Calculated properties

PET-OMAD-S (machine-learned potential) run on Ba3SnN [Pm-3m] finished: polycrystalline longitudinal sound velocity = 3.090 km/s, transverse acoustic velocity vT in polycrystalline form = 1.606 km/s, Debye temperature from elastic constants = 166.8 K
vdW-DF3-opt1 run on cubic InCu4La [F-43m] finished: polycrystalline longitudinal sound velocity = 4.289 km/s, transverse acoustic velocity vT in polycrystalline form = 2.152 km/s, Debye temperature from elastic constants = 283.6 K
DFT-PBEsol run on orthorhombic Sc3Se2S [Cmcm] finished: polycrystalline longitudinal sound velocity = 5.997 km/s, transverse acoustic velocity vT in polycrystalline form = 3.440 km/s, Debye temperature from elastic constants = 426.2 K
DFT-PBEsol run on monoclinic PbNiCu2O4 [P2/m] (remark: not the ground state) finished: polycrystalline longitudinal sound velocity = 4.778 km/s, transverse acoustic velocity vT in polycrystalline form = 2.143 km/s, Debye temperature from elastic constants = 306.7 K
DFT-PBEsol run on orthorhombic In2Al2PAsSb2 [Fmm2] finished: polycrystalline longitudinal sound velocity = 4.474 km/s, transverse acoustic velocity vT in polycrystalline form = 2.447 km/s, Debye temperature from elastic constants = 268.6 K
HISS run on cubic Mn3Si [Pm-3n] (remark: doubtful) finished: polycrystalline longitudinal sound velocity = 5.548 km/s, transverse acoustic velocity vT in polycrystalline form = 3.468 km/s, Debye temperature from elastic constants = 451.2 K
PET-OMat-S (machine-learned potential) run on cubic GaIr7 [Fm-3m] finished: polycrystalline longitudinal sound velocity = 5.108 km/s, transverse acoustic velocity vT in polycrystalline form = 2.848 km/s, Debye temperature from elastic constants = 386.9 K
DFT-PBEsol run on orthorhombic Ni2YLa2 [Cmmm] finished: polycrystalline longitudinal sound velocity = 3.413 km/s, transverse acoustic velocity vT in polycrystalline form = 1.545 km/s, Debye temperature from elastic constants = 180.4 K
DFT-PBEsol run on triclinic Al6AsP3Sb2 [P1] finished: polycrystalline longitudinal sound velocity = 6.003 km/s, transverse acoustic velocity vT in polycrystalline form = 3.351 km/s, Debye temperature from elastic constants = 388.1 K
DFT-PBEsol run on monoclinic Ga2AlZr6N3 [C2/m] finished: polycrystalline longitudinal sound velocity = 6.277 km/s, transverse acoustic velocity vT in polycrystalline form = 3.532 km/s, Debye temperature from elastic constants = 465.8 K
PET-OMat-S (machine-learned potential) run on cubic InCoPtSc [F-43m] finished: polycrystalline longitudinal sound velocity = 4.263 km/s, transverse acoustic velocity vT in polycrystalline form = 2.013 km/s, Debye temperature from elastic constants = 263.8 K
DFT-PBEsol run on tetragonal ordered In0.375Ga0.625Sb [I-4m2] finished: polycrystalline longitudinal sound velocity = 3.761 km/s, transverse acoustic velocity vT in polycrystalline form = 2.071 km/s, Debye temperature from elastic constants = 219.2 K